Calculated properties

- W<sub>6</sub>Ta<sub>5</sub>Hf (Immm, orthorhombic): DFT (r2SCAN) colour CIELAB (L*) 74, colour CIELAB (a*) 3, colour CIELAB (b*) 1, colour CIELAB (C*) 3
- Rh₂AuTe₄ (C2/m): DFT (r2SCAN) colour CIELAB (L*) 79, colour CIELAB (a*) -3, colour CIELAB (b*) 6, colour CIELAB (C*) 7
- Ga<sub>3</sub>Au<sub>2</sub>Sr<sub>3</sub> (Cmcm, orthorhombic): DFT (r2SCAN) colour CIELAB (L*) 81, colour CIELAB (a*) 0.00, colour CIELAB (b*) 5, colour CIELAB (C*) 5
- In<sub>2</sub>Ir<sub>3</sub>Zr<sub>2</sub> (R-3m, rhombohedral): DFT (r2SCAN) colour CIELAB (L*) 74, colour CIELAB (a*) -1, colour CIELAB (b*) 6, colour CIELAB (C*) 6